Calculated properties

r2SCAN meta-GGA run on CoCuInSb in P2/m, -0.8% uniaxial strain along [010] finished: longest distance from Cu to its first shell of neighbours = 2.702 Å, mean transverse strain = 0.245 %
r2SCAN meta-GGA run on Cu3O5Sr2 in Cmmm, +0.8% uniaxial strain along [100] finished: longest distance from Cu to its first shell of neighbours = 1.975 Å, mean transverse strain = -0.240 %
HSE06+D3 run on copper(I) dicyanamide in Cmcm, +2% uniaxial strain along [001] finished: longest distance from Cu to its first shell of neighbours = 1.811 Å
r²SCAN+D3(BJ) run on BiCu in Pmma finished: longest distance from Cu to its first shell of neighbours = 3.197 Å
r2SCAN meta-GGA run on Ag2CuIn4 in C2/m, at 3 GPa finished: longest distance from Cu to its first shell of neighbours = 2.680 Å, change in volume = -3.923 %
r2SCAN meta-GGA run on CuMnNaSe2 in Cm, -1.6% biaxial strain in the (001) plane finished: longest distance from Cu to its first shell of neighbours = 2.882 Å, strain normal to the (001) plane = 1.295 %
r2SCAN meta-GGA run on Au3Cu in Pmmn, -0.8% biaxial strain in the (001) plane finished: longest distance from Cu to its first shell of neighbours = 2.852 Å, strain normal to the (001) plane = 1.015 %
r2SCAN meta-GGA run on Sc3CuO in Cmcm, at 1.5 GPa finished: longest distance from Cu to its first shell of neighbours = 2.986 Å, change in volume = -1.367 %
HSE06 hybrid DFT run on Cu2TiSe2Te in Imm2, +3% biaxial strain in the (001) plane finished: longest distance from Cu to its first shell of neighbours = 2.661 Å, strain normal to the (001) plane = -3.837 %
r²SCAN+D3(BJ) run on CuI4In in C2/m, at 8 GPa finished: longest distance from Cu to its first shell of neighbours = 2.761 Å, change in volume = -18.65 %
r²SCAN+D3(BJ) run on Br4CuIn in C2/m, +2.4% biaxial strain in the (100) plane finished: longest distance from Cu to its first shell of neighbours = 2.724 Å, strain normal to the (100) plane = -1.661 %
r2SCAN meta-GGA run on Au3Cu2La2 in C2/m, at 1 GPa finished: longest distance from Cu to its first shell of neighbours = 3.473 Å, change in volume = -1.065 %
HSE06 hybrid DFT run on CuGaTeS in Cc, -1% biaxial strain in the (001) plane finished: longest distance from Cu to its first shell of neighbours = 2.601 Å, strain normal to the (001) plane = 1.110 %
r2SCAN meta-GGA run on Cu2GeSTe3Zn in Cm, +2.4% biaxial strain in the (001) plane finished: longest distance from Cu to its first shell of neighbours = 2.608 Å, strain normal to the (001) plane = -2.788 %
r2SCAN meta-GGA run on Al7CoCu4 in Cmm2, at 4 GPa finished: longest distance from Cu to its first shell of neighbours = 2.585 Å, change in volume = -2.988 %
DFT (PBEsol) run on Ni2CuSe6 in C2/m, -2% uniaxial strain along [010] finished: longest distance from Cu to its first shell of neighbours = 2.535 Å, mean transverse strain = 0.785 %